Simulation summary

We ran DFT-PBE on a neutral missing Ge atom in rutile GeO₂ (24-atom cell, Ge-rich) (remark: doubtful: it includes the strain energy of another functional's geometry) and found that its formation energy E_f is 11.08 eV.
When neutral Li in an interstitial position in ScGa₂AlO₆ in Cm, #8 (30-atom cell, from the pure elements) is calculated with DFT (LDA) (remark: doubtful: it includes the strain energy of another functional's geometry), the formation energy E_f is 0.01 eV.
When a neutral H interstitial in Ga3Al2BAsSb5 in P1 (24-atom cell, from the pure elements) is calculated with DFT-PBE (remark: doubtful: it includes the strain energy of another functional's geometry), the formation energy E_f is 0.54 eV.
When neutral P on the Cl site in a sheet of WPCl (36-atom cell, from the pure elements) is calculated with DFT (LDA) (remark: doubtful: it includes the strain energy of another functional's geometry), the formation energy E_f is 1.74 eV.
When a neutral missing O atom (site 8 of 8) in CdZnAl₄O₈ in Cm, #8 (28-atom cell, from the pure elements) is calculated with MACE-MPA-0 (machine-learned potential), the formation energy E_f is 3.03 eV.
We ran PBEsol+D3(BJ) on a neutral In interstitial in In7AlN8 in Cm (32-atom cell, from the pure elements) (remark: doubtful: it includes the strain energy of another functional's geometry) and found that its formation energy E_f is 5.99 eV.
We ran optB88-vdW on a neutral Hf-on-Ta antisite in HfTaSe4 in P-3m1 (24-atom cell, from the pure elements) (remark: doubtful) and found that its formation energy E_f is -1.87 eV.
We ran DFT-PBE on a neutral Ti vacancy in TiTaSi4 in P21/m (24-atom cell, from the pure elements) and found that its formation energy E_f is 1.78 eV.